Simulation summary

IrRh (space group #59); LDA; density of electronic states g(E) within roughly 0.4 eV on either side of the Fermi level 1.113 states/eV per atom
La2TiIr3Si4 (space group #115); r2SCAN+SOC; density of electronic states g(E) within roughly 0.4 eV on either side of the Fermi level 0.593 states/eV per atom
Nb3Ru7Ir2 (space group #115), neutral vacancy on the Ir sublattice (V(Ir)), 48-atom host supercell; r²SCAN (remark: doubtful: the average over energy may be far from the value at the Fermi level itself, and can even change the other way); density of electronic states g(E) within roughly 0.4 eV on either side of the Fermi level 0.957 states/eV per atom
ReAl12 (space group #204); HSE; density of electronic states g(E) within roughly 0.4 eV on either side of the Fermi level 0.195 states/eV per atom
V2Ru (space group I4/mmm), Fe substituting for Ru, 1 in 9; GGA-PBEsol; density of electronic states g(E) within roughly 0.4 eV on either side of the Fermi level 0.848 states/eV per atom
Mg4IrPtAl2 (space group #187), Pd replacing Pt (Pd(Pt)), 1-in-4 replacement; r²SCAN; density of electronic states g(E) within roughly 0.4 eV on either side of the Fermi level 0.441 states/eV per atom
Pd2AuZn (space group #123); r²SCAN; density of electronic states g(E) within roughly 0.4 eV on either side of the Fermi level 0.465 states/eV per atom; shear modulus (VRH average) 40.78 GPa; aggregate Young's modulus Y (VRH) 112.8 GPa; C11 209.8 GPa; C12 113.2 GPa; C13 157.8 GPa
HfZrTa2Ge2 (space group #107); r²SCAN; density of electronic states g(E) within roughly 0.4 eV on either side of the Fermi level 0.440 states/eV per atom
6H-BaFeO3, Y replacing Ba (Y(Ba)) (site 2 of 2), 1-in-6 replacement; r²SCAN; density of electronic states g(E) within roughly 0.4 eV on either side of the Fermi level 0.202 states/eV per atom; DOS spin polarization near EF -75.53 %; total spin magnetic moment of the cell 21 Bohr magnetons; highest spin moment of any atom 3.808 Bohr magnetons
Ba2AgAuSb2 (space group #187), Ge replacing Sb (Ge(Sb)) (next to 3 Ag), 1-in-8 replacement; HSE; density of electronic states g(E) within roughly 0.4 eV on either side of the Fermi level 0.193 states/eV per atom
NbW2MoS8 (space group #1), Cr replacing W (Cr(W)) (site 1 of 2), 1-in-6 replacement; GFN1-xTB (tight binding); density of electronic states g(E) within roughly 0.4 eV on either side of the Fermi level 0.502 states/eV per atom
Zr4C2NO (space group #166), neutral vacancy on the N sublattice (V(N)), 32-atom host supercell; r2SCAN+D3(BJ); density of electronic states g(E) within roughly 0.4 eV on either side of the Fermi level 0.276 states/eV per atom
Zr5Rh2Pt (space group Fmmm); HSE; density of electronic states g(E) within roughly 0.4 eV on either side of the Fermi level 0.828 states/eV per atom
Ti4Mo (space group #2), neutral vacancy on the Ti sublattice (V(Ti)) (next to 4 Mo and 10 Ti), 30-atom host supercell; GGA-PBEsol; density of electronic states g(E) within roughly 0.4 eV on either side of the Fermi level 1.385 states/eV per atom
Ba7Al4Ge9 (space group #42), neutral vacancy on the Ba sublattice (V(Ba)) (13-fold site), 40-atom host supercell; r²SCAN; density of electronic states g(E) within roughly 0.4 eV on either side of the Fermi level 0.276 states/eV per atom
Ta2CoSi2 (space group #12), Pt replacing Co (Pt(Co)), 1-in-6 replacement; LDA; density of electronic states g(E) within roughly 0.4 eV on either side of the Fermi level 0.487 states/eV per atom
Ti2RuNiGe2 (space group Pmn21); GGA-PBEsol; density of electronic states g(E) within roughly 0.4 eV on either side of the Fermi level 0.685 states/eV per atom
Cu6MnO8 (space group #139), Li replacing Cu (Li(Cu)), 1-in-12 replacement; r2SCAN+rVV10 (remark: doubtful: the run may have ended in a false, metastable or unconverged electronic or spin state); density of electronic states g(E) within roughly 0.4 eV on either side of the Fermi level 0.334 states/eV per atom; DOS spin polarization near EF 15.67 %; total spin magnetic moment of the cell 10.43 Bohr magnetons
YSi2 (space group P6/mmm), Ge substituting for Si, 1 in 16; N12; density of electronic states g(E) within roughly 0.4 eV on either side of the Fermi level 0.519 states/eV per atom
Mg4Co (space group #87), Cd replacing Mg (Cd(Mg)), 1-in-20 replacement; AM05; density of electronic states g(E) within roughly 0.4 eV on either side of the Fermi level 0.569 states/eV per atom
Sr3HfFe2O9 (space group #164); SCAN+rVV10; density of electronic states g(E) within roughly 0.4 eV on either side of the Fermi level 0.091 states/eV per atom; DOS spin polarization near EF 66.16 %; highest spin moment of any atom 3.434 Bohr magnetons
Y2Cu3Ga2 (space group #12); WC; density of electronic states g(E) within roughly 0.4 eV on either side of the Fermi level 0.546 states/eV per atom
PdBiSe (space group #156); HLE17; density of electronic states g(E) within roughly 0.4 eV on either side of the Fermi level 0.461 states/eV per atom
Sc9Bi3C2N (space group P-3m1); HSEsol; density of electronic states g(E) within roughly 0.4 eV on either side of the Fermi level 0.563 states/eV per atom; mixing enthalpy with respect to Pm-3m Sc3BiN and Pm-3m Sc3BiC -1.029 meV atom⁻¹
Ta3Nb2TiC6 (space group #1); SCAN+rVV10; density of electronic states g(E) within roughly 0.4 eV on either side of the Fermi level 0.317 states/eV per atom
HfRhCuZn (space group #216), Nb replacing Hf (Nb(Hf)), 1-in-8 replacement; r²SCAN; density of electronic states g(E) within roughly 0.4 eV on either side of the Fermi level 0.610 states/eV per atom
Fe3Al (space group #225), Ni replacing Al (Ni(Al)), 1-in-8 replacement; LDA; density of electronic states g(E) within roughly 0.4 eV on either side of the Fermi level 1.144 states/eV per atom; DOS spin polarization near EF -26.29 %; total spin magnetic moment of the cell 49.28 Bohr magnetons; highest spin moment of any atom 2.356 Bohr magnetons
δ-AuSn, Ti replacing Sn (Ti(Sn)), 25% Ti-doped; r²SCAN; density of electronic states g(E) within roughly 0.4 eV on either side of the Fermi level 0.527 states/eV per atom
CoNiInSb (space group #51), neutral Co-on-Sb antisite defect (Co(Sb)), 32-atom host supercell; HISS; density of electronic states g(E) within roughly 0.4 eV on either side of the Fermi level 0.358 states/eV per atom; DOS spin polarization near EF -0.80 %; total spin magnetic moment of the cell 15.63 Bohr magnetons; highest spin moment of any atom 2.059 Bohr magnetons
Mo5Ag2 (space group #139), neutral vacancy on the Ag sublattice (V(Ag)), 35-atom host supercell; v2-sregTM; density of electronic states g(E) within roughly 0.4 eV on either side of the Fermi level 0.728 states/eV per atom
MoN (space group #194), Hf replacing Mo (Hf(Mo)) (site 1 of 2), 1-in-36 replacement; GGA-PBEsol; density of electronic states g(E) within roughly 0.4 eV on either side of the Fermi level 0.411 states/eV per atom
Ag10Zn2AsP (space group #139); HSE; density of electronic states g(E) within roughly 0.4 eV on either side of the Fermi level 0.234 states/eV per atom; highest phonon frequency at q = 0 for the cell used in the calculation 243.6 cm^-1; mixing enthalpy with respect to P4/mmm Ag5ZnP and P4/mmm Ag5ZnAs 0.143 meV atom⁻¹